{"compound": "SbS", "space_group": "C2/c, no. 15", "method": "r²SCAN+rVV10", "volume [Å³ per atom]": 29.1}
{"compound": "SnV2Br6", "space_group": "P2/m, no. 10", "method": "r2SCAN", "volume [Å³ per atom]": 30.7}